First-principles data

Calculations on ordered Ga0.2Al0.8As in P21 (temperature: 300) with Boltzmann equation in the hybrid HSE06 yield a mean lattice thermal conductivity at 300 K by the Boltzmann equation in HSE06 of 38.19 W/(m K), a lattice thermal conductivity in its worst direction at 300 K by the Boltzmann equation in HSE06 of 36.55 W/(m K), a ratio of the best direction's lattice thermal conductivity to the worst's at 300 K by the Boltzmann equation in HSE06 of 1.12, a mean width of the phonons, as a share of their frequency, at 300 K by the Boltzmann equation in HSE06 of 0.30 % and a share of the lattice thermal conductivity that is tunnelling between modes at 300 K by the Boltzmann equation in HSE06 of 0.00 %. With r2SCAN, we obtain for ZrSnO4 in P-421m a net moment of 0.00 μB/atom.